First-principles data

Measurements on Ta2O5 (phase not stated) find an electron affinity of 3.3 eV. The (010) face of Ta<sub>2</sub>O<sub>5</sub> (tantalum(V) oxide) (No. 65) (thickness t = 6.6 Å) was studied in PBE, where its E<sub>vac</sub> − E<sub>CBM</sub> equals 3.71 eV.

Within HSE06, a (100)-oriented Hf1 O6 Sr2 Zr1 surface (No. 87) (thickness t = 11.5 Å) is found to have a calculated minimum vertical band gap of 5.322 eV.

a (11-20)-oriented Ag1 Au3 In1 surface (No. 156) (thickness t = 4.6 Å) was studied in PBE (remark: doubtful), where its mean nearest-neighbour (NN) spacing equals 2.814 Å and its shortest interatomic distance equals 2.803 Å.

Within rev-vdW-DF2, a nanosheet of Bi1 O4 P1 S4 Ta2 (No. 8) (2-layer-thick film) (remark: doubtful) is found to have an E<sub>vac</sub> − E<sub>VBM</sub> of 6.14 eV.

Within PBEsol, a (110)-oriented CsCl-type MnRh surface (thickness t = 4.2 Å) is found to have a specific surface energy of 2.24 J m-2.

Within r2SCAN+SOC, Al1 Ga1 N2 (No. 123) is found to have a mean atomic volume of 8.8 Å^3/atom.

Ga1 O3 Y1 (No. 167) was studied in WC, where its CBM effective mass equals 0.52 m0.

Co1 Ni2 Ru1 Si8 (No. 166) was studied in PBE, where its calculated energy gap equals 0.00 eV.

Within SevenNet-0+D3(BJ) (machine-learned potential), CaPbHf2O6 (Pmm2) is found to have an ω<sub>max</sub>(Γ) of the simulation cell of 776.0 cm-1.

As measured, HfN (Fm-3m) has a Poisson's ratio of 0.25 (cubic) and a Debye temperature of 291 K (NaCl type, 298 K, diffraction, X-ray Debye-Waller factors). rock-salt HfN (Fm-3m) was studied in LDA, where its Poisson's ratio ν<sub>H</sub> in the Hill approximation equals 0.254, its longitudinal wave velocity of the polycrystalline aggregate equals 6.148 km s⁻¹, its transverse acoustic velocity v<sub>T</sub> in polycrystalline form equals 3.533 km s⁻¹ and its elastic Debye temperature θ<sub>D</sub> equals 522.9 K.

Within PBE, a N substitutional on O (N<sub>O</sub>) (site 3 of 3) in Hf1 O8 Sn3 (No. 12) (doped with 4.17% nitrogen) is found to have a total spin moment per cell of 1 Bohr magnetons and a largest single-site spin moment (m<sub>max</sub>) of 0.692 Bohr magnetons.

C5 Si6 Sn1 (No. 25) was studied in PBEsol, where its electronic DOS in a window of about ±0.4 eV centered on the Fermi energy equals 0.108 states/eV per atom.

Within r2SCAN, As2 In6 P3 Sb1 (No. 157) is found to have an E<sub>form</sub> of -0.33 eV/atom.

A S substitutional on Cl (S<sub>Cl</sub>) in beta-magnesium dichloride (+1% biaxial strain in the (0001) plane, 1/36 doping) was studied in r2SCAN+D3(BJ), where its total spin moment per cell equals 1 Bohr magnetons and its largest single-site spin moment (m<sub>max</sub>) equals 0.576 Bohr magnetons.

Within r2SCAN, ThCd2 (P6/mmm) is found to have an electronic DOS in a window of about ±0.2 eV centered on the Fermi energy of 0.755 states/eV per atom and an average v<sub>F</sub> of 4.862 10⁵ m/s.

Co1 Mo1 Si1 (No. 216) was studied in PBE (remark: doubtful), where its electronic DOS in a window of about ±0.4 eV centered on the Fermi energy equals 1.026 states/eV per atom and its spin polarisation in the vicinity of the Fermi level equals 36.66 %.

Mg1 O2 Zn1 (No. 156) was studied in TPSS (remark: doubtful: it includes the strain energy of another functional's geometry), where its E<sub>form</sub> equals -2.07 eV/atom.

As measured, bulk ScN (rock-salt, Fm-3m) has a smallest direct gap of 2.1 eV. Within HSE03, a (11-20)-oriented layered hexagonal scandium mononitride surface (thickness t = 5.5 Å) is found to have a calculated minimum vertical band gap of 1.679 eV.

Within r2SCAN, Pd1 Si4 Ti1 Zr2 (No. 6) is found to have an electronic DOS in a window of about ±0.4 eV centered on the Fermi energy of 0.411 states/eV per atom.

Cl3 Cs2 I3 Sn1 (No. 42) was studied in PBE, where its calculated energy gap equals 0.85 eV.

Within PBE, the (010) surface of Zr3CN2 (Immm) (6.9 Å film) is found to have a WF of 2.60 eV.

A Bi substitutional on Sn (Bi<sub>Sn</sub>) in Ge3 Si4 Sn1 (No. 156) (1 in every 4 substituted) was studied in LDA, where its electronic DOS in a window of about ±0.4 eV centered on the Fermi energy equals 0.161 states/eV per atom.

Neutral Bi on the Te site (Bi<sub>Te</sub>) (6-fold site) in Bi4 S3 Te3 (No. 2) (supercell of 30 atoms) was studied in PBE+D3(BJ), where its average outward relaxation of the first-neighbor shell around the defect equals -0.008 Å and its maximum atomic displacement in the host lattice equals 0.066 Å.

Neutral Cu on the Al site (Cu<sub>Al</sub>) (next to 8 Al and 4 Cu) in Al2 Cu1 (No. 47) (supercell of 36 atoms) was studied in r2SCAN+D4, where its electronic DOS in a window of about ±0.4 eV centered on the Fermi energy equals 0.310 states/eV per atom.